## amorphous Al2O3 with 7.2×10¹⁴ OH/cm², reaction [C6H6N]* + GaMe3 → Me* + [C6H6N]GaMe2 (GaMe3 = trimethylgallium) at a full inhibitor layer of aniline (bound by aniline + OH* → C6H6N* + H2O; 4.5 per nm²), less one molecule per cell,, lateral cell area: 1.11 nm²
r²SCAN+rVV10 results
remark: an unconfirmed saddle; one patch of a glass that a learned potential made; the slab has a lower form
reacting Ga-N distance at the transition state: 2.08 Å
reacting C-Al distance at the transition state: 2.20 Å
reacting Ga-C distance at the transition state: 2.20 Å
reacting N-Al distance at the transition state: 1.88 Å